GaN, Tc dopant on a Ga site, charge +2, spin 1, about C3v symmetry, nucleus: Ga with 4 N at 1.94 to 1.95 Å, 5.24 Å from the atom with the most spin by r²SCAN on HSE06 geometries (remark: the isotropic part lacks core polarization; in a test radical the isotropic part was over 25% off the all-electron value) → isotropic hf interaction constant a of ⁶⁹Ga -1.19 MHz, ⁶⁹Ga anisotropic hyperfine parameter b (A∥ = a + 2b) 0.15 MHz